DFT results

V₂CGe (space group P6₃/mmc) (at 6 GPa) was studied in r2SCAN meta-GGA, where its relative volume change equals -2.815 %. Within r2SCAN+D3(BJ), Te₂Se (space group P6₃mc) (at 3 GPa) is found to have a relative volume change of -7.766 %.